formula & space group & theory & formation enthalpy [eV/atom] \\
\hline
Mn$_3$Ni$_{12}$Si & P4/mmm, No. 123 & r²SCAN & -0.26 \\
FePdBr$_6$ & C2/m, No. 12 & r²SCAN+U+rVV10 & -0.44 \\
K$_2$CoAgH$_6$ & P-3m1, No. 164 & r²SCAN & -0.21 \\
Rb$_2$Mo$_3$O$_{10}$ & C2/c, No. 15 & r²SCAN & -2.21 \\
Sr$_6$CuAg$_2$ & C2/m, No. 12 & r²SCAN & -0.10 \\
Lu$_2$Ni$_{21}$B$_6$ & Fm-3m, No. 225 & r²SCAN & -0.34 \\
Mg3Ag4Zn4 & I4/mmm & r²SCAN & -0.11 \\
EuMoON2 & P1 & r²SCAN & -1.55 \\